* amorphous HfO2 with 6.7×10¹⁴ OH/cm², tetraisopropoxohafnium adsorbed on a full inhibitor layer of aniline (bound by aniline + OH* → C6H6N* + H2O; 4.2 per nm²), less one molecule per cell,, 1.19 nm² cell, gas at 10 Pa: transition-state theory on HSE06-D3(BJ)//r2SCAN+rVV10 (remark: not checked against measurements; crowded by its periodic images; one patch of a glass that a learned potential made; with estimated vibrations) base-10 logarithm of the equilibrium fractional coverage of the intact adsorbate at 250 °C, without reactions -5.8
* clean TiN(100), MoCl5 adsorbed on a full inhibitor layer of acetone (bound by acetone → C3H5O* + ½ H2; 3.4 per nm²), less one molecule per cell,, 1.78 nm² cell, gas at 10 Pa: transition-state theory on optB88-vdW//r2SCAN+rVV10 (remark: not checked against measurements; with estimated vibrations) base-10 logarithm of the equilibrium fractional coverage of the intact adsorbate at 400 °C, without reactions 0.0